[r2SCAN] non-crystalline Ga-Zn oxide of metal composition Ga:Zn = 2:1, O atom (bonded to 2 Ga and 1 Zn; 3.64 Å from the defect) at interstitial H (charge +1; as a hydroxyl; nearest metals Ga at 2.5 Å, Zn at 2.6 Å, Ga at 3.2 Å, Zn at 3.3 Å and Ga at 3.3 Å) (remark: not checked against measurements; a learned potential made the glass; includes a lasting rearrangement of the glass; without the cell's charged background, about 0.2 eV higher per unit of positive charge; with the core hole its sign may differ): O 1s binding energy shift without final-state effects, relative to the O average in the defect-free film = 0.06 eV, initial-state oxygen 1s core-electron binding energy minus that of the same atom without the defect = 0.18 eV
[HSE06] o-hafnium oxide (space group Pca21, no. 29), (Ti_Hf + H_i) complex, lowest-energy configuration for each charge state (remark: not checked against measurements): relaxation volume ΔV_rel of the 0 charge state = -0.2 Å3